Crystal & Space group & Case & Method & Density of states within about 0.2 eV of the Fermi level [states/eV per atom] \\
\hline
(010)-oriented GaIn$_5$Y$_6$ surface & Cmmm & 15.6 Å thick layer & HSE06 hybrid DFT & 0.503 \\